When a surface Ta atom (bonded to 5 N and H, and to C of the adsorbate; 0.7 Å below the adsorbate-free surface's top heavy atom; one of 2 alike) beside intact adsorbed AlMe3 on distorted cubic TaN(100) without adsorbates (adsorbed at a surface density of 0.65 × 10¹⁴ per cm²) is calculated with PBEsol ΔSCF on r2SCAN+rVV10 geometries (remark: its lab check passed, but had no case like this; the thin slab distorts; the surface is metastable, as it has a lower form; the slab is probably too thin, so it may be 0.4 eV off; its calibration, in a metal, may not carry over), the BE(Ta 4f7/2) relative to the Fermi edge with single-line experimental calibration is 23.77 eV.
When substitutional defect N_Se in an unsupported GaSe sheet one monolayer thick is calculated with HSE06 (remark: such sites, shapes and spins missed their lab check), the spin magnetic moment per supercell, charge state -1 is 0.0 μ_B, the d(N–Ga) to the nearest neighbour at q = -1 is 1.90 Å and the Bader partial charge on the N atom, cell charge -1 is -1.56 e.
When a Ga atom (bonded to 4 O; 3.23 Å from the defect) at an O vacancy holding two H (charge +2; as one H on metal and a hydroxyl; the missing O was bonded to 3 Ga; nearest metals Ga at 1.8 Å, Ga at 1.9 Å, Ga at 2.4 Å, Ga at 3.1 Å and Ga at 3.5 Å) in amorphous Ga2O3 is calculated with LAK on r2SCAN geometries (remark: such values missed their lab check; a learned potential made the glass), the ⁷¹Ga quadrupolar coupling constant C_Q is 14.4 MHz.
When the oxygen dangling bond (two aluminum neighbors) with added hydrogen close to the interface of amorphous Al2O3 on single-layer MoS2 (distance from interface 2 into the amorphous Al2O3: 2.1 Å) is calculated with HSE06+D3(BJ) (remark: one site in one model; a lower structure may be missing; not checked against measurements), the energy gain on capture of a free H atom (positive if bound) without change of the charge state 0 is 5.52 eV, the binding energy (positive if bound) relative to a free H atom (Fermi level at the VBM of monolayer MoS2) is 5.52 eV, the binding energy (positive if bound) relative to a free H atom (Fermi level at mid-gap of monolayer MoS2) is 4.68 eV and the binding energy (positive if bound) relative to a free H atom (Fermi level at the CBM of monolayer MoS2) is 3.62 eV.